Computed values

Compound & Space group & Case & Method & Remark & Average nearest-neighbor outward relaxation at the defect site [Å] & Maximum host-atom displacement Δr$_{max}$ [Å] \\
\hline
La-Zn compound LaZn$_{4}$ & Cmcm & $\mathrm{V_{La}}$ (q = 0), 30-atom supercell & r²SCAN & - & -0.017 & 0.132 \\
Y$_{4}$SnC$_{2}$Bi & P$\bar{6}$m2 & $\mathrm{V_{Y}}$ (q = 0) (site 2 of 2), 32-atom supercell & r²SCAN & - & 0.174 & 0.272 \\
Pt$_{3}$Pd$_{3}$GeSi$_{2}$ & P3 & $\mathrm{Ge_{Pt}}$ (q = 0), 27-atom supercell & r²SCAN & - & 0.164 & 0.261 \\
ordered Sc$_{0.5}$Ga$_{0.5}$N & R$\bar{3}$m & $\mathrm{Ga_{Sc}}$ (q = 0), 28-atom supercell & r²SCAN & - & -0.055 & 0.064 \\
fcc Ir & - & $\mathrm{V_{Ir}}$ (q = 0), 27-atom supercell & r²SCAN & - & -0.031 & 0.031 \\
strontium scandium titanium oxide Sr$_{3}$ScTi$_{2}$O$_{9}$ & P$\bar{3}$m1 & $\mathrm{V_{Ti}}$ (q = 0), 30-atom supercell & r²SCAN & - & 0.094 & 0.240 \\
Al$_{3}$PAsSb & P3m1 & $\mathrm{V_{P}}$ (q = 0) (site 2 of 2), 48-atom supercell & r²SCAN & - & -0.173 & 0.629 \\
SrPO$_{3}$F & P2$_{1}$/c & $\mathrm{V_{Sr}}$ (q = 0), 24-atom supercell & r²SCAN & - & 0.111 & 0.280 \\
HfTiGe2O8 & Imm2 & neutral Ge vacancy (site 1 of 2), 24-atom cell & r²SCAN & - & 0.219 & 0.259 \\
cesium thallium titanium chloride Cs$_{2}$TlTiCl$_{6}$ & R$\bar{3}$ & $\mathrm{V_{Cs}}$ (q = 0), 30-atom supercell & r²SCAN & - & 0.025 & 0.216 \\
hafnium platinum sulfide Hf$_{2}$PtS$_{6}$ & P$\bar{3}$m1 & $\mathrm{V_{Hf}}$ (q = 0), 36-atom supercell & r²SCAN+D3(BJ) & - & -0.015 & 0.163 \\
Ca-Mn-Pd compound Ca$_{2}$MnPd$_{9}$ & P4/mmm & $\mathrm{V_{Ca}}$ (q = 0), 24-atom supercell & r²SCAN & - & -0.089 & 0.151 \\
cadmium zinc selenide CdZn$_{2}$Se$_{3}$ & I$\bar{4}$m2 & $\mathrm{V_{Zn}}$ (q = 0), 30-atom supercell & r²SCAN & - & -0.085 & 0.127 \\
titanium molybdenum nitride TiMoN$_{2}$ & P6$_{3}$/mmc & $\mathrm{Ti_{Mo}}$ (q = 0), 32-atom supercell & r²SCAN & - & -0.007 & 0.019 \\
silver tin antimonide AgSn$_{4}$Sb$_{5}$ & I4/mmm & $\mathrm{V_{Sb}}$ (q = 0) (next to 4 Ag and 2 Sn), 50-atom supercell & r²SCAN & doubtful: the cells may differ in a second way, such as a distortion that only some of them made, so their differences needn't come from the stated change & 0.100 & 0.328 \\
Mo-Co-Al compound MoCo$_{2}$Al & Fm$\bar{3}$m & $\mathrm{Al_{Co}}$ (q = 0), 32-atom supercell & PBEsol & - & 0.071 & 0.082 \\
tungsten rhodium boride W$_{3}$RhB$_{3}$ & Cmcm & $\mathrm{V_{W}}$ (q = 0) (15-fold site), 42-atom supercell & r²SCAN & - & -0.042 & 0.081 \\
vanadium cobalt nickel silicide V$_{2}$Co$_{3}$NiSi$_{6}$ & R3m & neutral vanadium antisite on the Si site (site 6 of 6), 36-atom supercell & r²SCAN & - & 0.011 & 0.079 \\
Mg$_{2}$Zn$_{4}$Se$_{3}$Te$_{3}$ & Cm & $\mathrm{V_{Se}}$ (q = 0) (site 2 of 3), 36-atom supercell & HSE06 & - & -0.035 & 0.840 \\
Ir-Co-Ni compound Ir$_{2}$Co$_{5}$Ni$_{3}$ & Cm & $\mathrm{V_{Ni}}$ (q = 0) (site 2 of 3), 30-atom supercell & r²SCAN & - & -0.019 & 0.060 \\
Sc-Fe-Rh compound Sc$_{4}$FeRh$_{3}$ & I4/mmm & $\mathrm{V_{Fe}}$ (q = 0), 32-atom supercell & r²SCAN & - & 0.035 & 0.037 \\
scandium bismuth oxide Sc$_{6}$BiO$_{12}$ & R$\bar{3}$ & $\mathrm{V_{Sc}}$ (q = 0), 38-atom supercell & r²SCAN & - & 0.291 & 0.765 \\
InGaAl5P7 & R3m & neutral P vacancy (site 5 of 7), 42-atom cell & r²SCAN & - & -0.165 & 0.506 \\
Nb-Ru-Co-Ag compound Nb$_{3}$Ru$_{5}$Co$_{2}$Ag$_{2}$ & Pm & $\mathrm{Ag_{Ru}}$ (q = 0) (next to 2 Co, 4 Nb and 6 Ru), 24-atom supercell & PBEsol & - & 0.039 & 0.122 \\
silver nickel chromium selenide Ag$_{2}$NiCr$_{2}$Se$_{6}$ & C2/m & $\mathrm{Ag_{Cr}}$ (q = 0), 33-atom supercell & r²SCAN & - & 0.123 & 0.226 \\
Ba-Ag-Ga compound Ba$_{3}$Ag$_{8}$Ga$_{3}$ & P$\bar{1}$ & $\mathrm{V_{Ag}}$ (q = 0) (next to 4 Ag, 5 Ba and 1 Ga), 28-atom supercell & r²SCAN & - & 0.047 & 0.488 \\
ordered YHf$_{0.5}$Zr$_{0.5}$N$_{2}$ & P2/m & $\mathrm{Y_{Hf}}$ (q = 0), 32-atom supercell & r²SCAN & - & 0.097 & 0.101 \\
KCrSeTe & R3m & neutral Cr vacancy, 28-atom cell & r²SCAN & - & 0.168 & 0.288 \\
cadmium mercury zinc selenide CdHgZnSe$_{3}$ & P3m1 & $\mathrm{Se_{Hg}}$ (q = 0) (site 1 of 2), 36-atom supercell & r²SCAN & - & 0.004 & 1.272 \\
ordered Hg$_{0.5}$Zn$_{0.5}$Te & P1 & $\mathrm{V_{Hg}}$ (q = 0) (site 2 of 3), 24-atom supercell & r²SCAN & - & -0.267 & 0.286 \\
Mg-Ag-Sn compound Mg$_{3}$Ag$_{3}$Sn & P6$_{3}$/m & $\mathrm{V_{Sn}}$ (q = 0), 28-atom supercell & r²SCAN & - & -0.068 & 0.110 \\
Ru3PtPd2Si3 & Pm & neutral Si-on-Pd antisite (3-fold site), 36-atom cell & r²SCAN & doubtful: the cell, or its vacuum, may be too small for this result & 0.319 & 0.620 \\